Computed values

Calculations on the reaction O-H* + Ru(tmm)(CO)3 → O-Ru(CO)3(tmm·H)* (Ru(tmm)(CO)3 = tricarbonyl(trimethylenemethane)ruthenium) at a full inhibitor layer of 1,2,4-triazole (bound by triazole + OH* → C2H2N3* + H2O; 3.4 per nm²), less one molecule per cell, on amorphous SiO2 with 4.1 OH per nm² (1.45 nm² cell, gas at 10 Pa) with transition-state theory on HSE06-D3(BJ)//r2SCAN+rVV10 (remark: not checked against measurements; one patch of a glass that a learned potential made; the slab has a lower form; with estimated vibrations) yield an Arrhenius activation energy of the reaction from the adsorbed state at 250 °C of 1.58 eV, a log10 of the forward rate constant from the adsorbed state (s⁻¹) at 250 °C of -2.4, a log10 of the reverse rate constant in s⁻¹ at 250 °C of 2.8 and a log10 of the forward turnover frequency in s⁻¹ at 250 °C, neglecting the reverse reaction of -10.2.

With r2SCAN, we obtain for an O atom (bonded to 1 In, 2 Ga and 1 Zn at 1.84 to 2.27 Å) in low-density a-InGaZnO4 (ρ = 5.53 g/cm³) (defect-free, quenched sample 1) (remark: such values missed their lab check; a learned potential made the glass) an electric quadrupole coupling constant C_Q of the O-17 nucleus of -2.98 MHz and an EFG asymmetry parameter η of 0.47.

Calculations on the splitting of surface-bound HCOOH into surface-bound HCOO and one H adatom on Ru(0001) with C6H5C2H5 preadsorbed at an areal density of 1.3 nm⁻² (1.59 nm² cell, PhEt: ethylbenzene) with RPBE//rev-vdW-DF2 (remark: any barrier to entering the layer is left out) yield an energy of the activated complex relative to the reactant in the gas phase of 0.30 eV.

Calculations on a slab model of the orthorhombic Pca21 ZrO2 (001) surface (free-standing, 8 cation layers) (polar axis c, with 2 H2O taken up on each face per 27 Å² cell, faces named by its polarization as cut) with r2SCAN+rVV10 (remark: not checked against measurements; the film left that phase as it relaxed, and what it became depends on the search) yield an effective coordination number CN_eff for cation plane 1, starting from the surface with positive polarization charge of 6.7, an effective coordination number CN_eff for cation plane 2, starting from the surface with positive polarization charge of 6.7, an effective coordination number CN_eff for cation plane 3, starting from the surface with positive polarization charge of 6.7, an effective coordination number CN_eff for cation plane 4, starting from the surface with positive polarization charge of 6.7, an effective coordination number CN_eff for cation plane 5, starting from the surface with positive polarization charge of 6.7 and an effective coordination number CN_eff for cation plane 6, starting from the surface with positive polarization charge of 6.7.

Calculations on Ba4Sn3O10 [I4/mmm, No. 139] with r2SCAN+rVV10 (remark: this method missed its lab check) yield a computed Eg of 2.25 eV.

With rev-vdW-DF2//r2SCAN+rVV10, we obtain for copper (100) surface, bare before adsorption, with 7.9 × 10¹⁴ I atoms/cm² adsorbed (1.01 nm² cell) (remark: a rebuilt layer, which a real surface needn't reach; r2SCAN+rVV10 missed its lab check on level shifts) an electronic work function of 5.10 eV and a work function change relative to the unmodified surface of 0.34 eV.

With PBEsol ΔSCF on r2SCAN geometries, we obtain for Ge on Al's site in rhombohedral LaAlO3 [R-3c] (charge +1, atom: Al with 6 O at 1.89 to 1.94 Å, 3.8 Å from the defect) (remark: such values missed their lab check, which had only other elements) an Al 2p XPS chemical shift relative to the defect-free host of 0.18 eV.

Calculations on BHN(CH3)2(ads) → BN(CH3)2(ads) + H(ads) on the Mo(110) surface with optB88-vdW//rev-vdW-DF2 (remark: not checked against measurements) yield a ΔrE for separately adsorbed species of -0.04 eV.

Calculations on the removal of one surface atom as HfF4(g) on reorganized amorphous HfO2 surface with fluorine after HF adsorption to a coverage of 5.0 nm⁻² (1.20 nm² cell) with rev-vdW-DF2//r2SCAN+rVV10 (remark: not checked against measurements; a rebuilt layer, which a real surface needn't reach; an upper bound; one patch of a glass that a learned potential made) yield a minimum removal energy over the sites sampled, any ligands coming from the surface of 4.18 eV.

Calculations on the Al-rich antiphase boundary on (1 0 1) with displacement vector 1/2[1 -1 0] in L12 Al3Li with PBEsol + Landauer transport (remark: the same calculation in r2SCAN missed its lab check on pure metals' clean boundaries) yield an areal resistance of 0.311 fΩ m², a mean electron reflection probability of 22.7 % and a conductance per area from the Landauer formula of 0.7317 ×10¹⁵ S/m².

Calculations on interstitial O next to interstitial O in beta-Si3N4 [P63/m] (in its lowest form at each charge) with HSE06 (remark: not checked against measurements) yield a trap level Et − Ev (−/2−) of 2.48 eV, a pressure coefficient of ε(-1/-2) − EV of -1 meV/GPa and a rate of change with pressure of EC − ET for the (-1/-2) level of 14 meV/GPa.

With HSE06 on r2SCAN+rVV10 geometries, we obtain for the 180° domain wall on (11-20) in wurtzite AlN (the armchair inversion boundary, at +2% biaxial strain across the polar axis) (remark: not checked against measurements; small changes of the gap are unreliable) a computed Eg (of a single domain, on the supercell's k-mesh) of 5.20 eV, a computed Eg (with the walls, on the supercell's k-mesh) of 5.08 eV, an E_VBM − E_VBM(single domain) of 0.09 eV and an Ec − Ec(single domain) of -0.03 eV.

Calculations on the band of the wag of BH2 bonded to Ge and Si (one mode per cell) at the reacting site after the step BH3(g) + H* → BH2* + H2(g) (at a surface Ge atom next to Si) on H-terminated Si(001)-(2×1) (2.4 nm² cell) with PBEsol (remark: not checked against measurements; the product may have lower forms) yield a surface-normal component of the infrared intensity per cell of 1.0 km/mol.

With r2SCAN+rVV10, we obtain for a short-circuited metal-ferroelectric-metal capacitor of P4mm PbTiO3(001) with SrO-terminated SrRuO3(001) as the metal (17 cation planes thick, ending in TiO2, cubic perovskite SrRuO3 strained to fit the film, abrupt single-domain model) (remark: this method missed its lab check; sensitive to spin; carriers spilled into the film in r2SCAN+rVV10, so barriers and fields reflect a pinned band edge, not the interface; includes any change in the interface's bonding) a ferroelectric modulation of the electron barrier height (polarisation away from minus towards the electrode) of 1.48 eV, a change in electron Schottky barrier height on polarization reversal, scaled to a thick film (P away from minus toward the electrode) of 3.13 eV and a λ_eff of the electrode/film interface of 0.151 Å.

Calculations on an O atom (bonded to 3 Ga at 1.82 to 1.96 Å) in amorphous ternary oxide containing indium and gallium in a mole ratio of 1 to 2 (defect-free, quenched sample 2) with r2SCAN with semicore states (remark: such values missed their lab check; a learned potential made the glass) yield an electric quadrupole coupling constant C_Q of the O-17 nucleus of 6.28 MHz.

With r2SCAN, we obtain for substitutional Sc on the Si site in 4H-silicon carbide (on the quasi-cubic site of Si, net spin 1 μB at charge 0 and 0 μB at charge -1) (remark: this method missed its lab check) a trap level Et − Ev (0/−) of 0.23 eV and a trap depth Ec − Et (0/−) of 2.38 eV. Measurements on SiC (6H, P63mc) find a defect level above the valence band of 0.55 eV (for Sc, acceptor, thermal ionisation energy, one of two values, Hall or admittance spectroscopy) and a defect level above the valence band of 0.24 eV (for Sc, acceptor).